tetragonal MoB by RPBE + Boltzmann transport (remark: the same calculation in r2SCAN missed its lab check) => a-axis phonon-limited resistivity at 673 K 35.1 uOhm cm, phonon-limited electrical resistivity along c at 673 K 47.9 uOhm cm, direction-averaged phonon-limited resistivity at 673 K 38.5 uOhm cm
YCoGe2 [Cmcm, #63] by RPBE + Boltzmann transport (remark: the same calculation in r2SCAN missed its lab check) => a-axis phonon-limited resistivity at 673 K 51.7 uOhm cm, b-axis phonon-limited resistivity at 673 K 169 uOhm cm, phonon-limited electrical resistivity along c at 673 K 41.2 uOhm cm, direction-averaged phonon-limited resistivity at 673 K 60.6 uOhm cm